Al2Se2S (Cm) by PET-MAD-S 1.6+D3(BJ) (machine-learned potential) → bulk modulus K 45 GPa
Hg6S5Se (R3m) by PET-OMAD-S (machine-learned potential) → bulk modulus K 56 GPa
MgScIrCu (F-43m) by DFT (PBEsol) → bulk modulus K 125 GPa
L10 PdCu (P4/mmm) by DFT (PBEsol) → bulk modulus K 185 GPa